At the LAK level, BiSb3Sn4O14 (space group R-3m) (remark: doubtful: it includes the strain energy of another functional's geometry) shows a ΔH_mix relative to Bi2Sn2O7 (Fd-3m) and Sb2Sn2O7 (Fd-3m) of -1.541 meV atom⁻¹.